With DFT-PBE, we obtain for NiPt2Ti3Ge3 in I-4m2, #119 ((001) plane strained biaxially by +1.2%) (remark: doubtful) an electron effective mass of 1.49 m0.
With DFT-PBE, we obtain for BaZrSi3O9 in P-6c2 (remark: doubtful) an electron effective mass of 0.61 m0.
With PBE+U, we obtain for B4 ZnO (+2% [1-100] uniaxial strain, lateral dimensions fixed) an electron effective mass of 0.20 m0. In experiments on unstrained ZnO (wurtzite, P63mc), the electron mass is 0.27 m_e.
With WC, we obtain for Cs2FeGaS4 in C2 (+1.5% biaxial strain in the (001) plane) (remark: doubtful) an electron effective mass of 3.77 m0.